Calculated properties

formula, case, theory, remark, initial-state Si 2p binding-energy shift caused by the defect (one atom 1.5 Å from the defect's centre) [eV], initial-state O 1s binding-energy shift caused by the defect (mean over 2 atoms 2.5 Å from the defect's centre) [eV], initial-state O 1s binding-energy shift caused by the defect (one atom 2.6 Å from the defect's centre) [eV], "initial-state O 1s binding-energy shift caused by the defect (one atom 3.2 Å from the defect's centre, the lower in value of 2 sorts there) [eV]", "initial-state O 1s binding-energy shift caused by the defect (one atom 3.2 Å from the defect's centre, the higher in value of 2 sorts there) [eV]", initial-state O 1s binding-energy shift caused by the defect (one atom 3.3 Å from the defect's centre) [eV]
SiO2 on Si(001), "Si dangling bond (backed by three O) with added NH2 (charge 0; 2.7 Å into the amorphous SiO2 from the interface; nearest its centre are N at 0.3 Å, H at 1.1 Å and H at 1.1 Å) in a stack", PBEsol on HSE06 geometries, atoms' shifts narrowly missed their lab check; one small model of the interface, 0.25, 0.07, -0.12, -0.29, 0.08, 0.12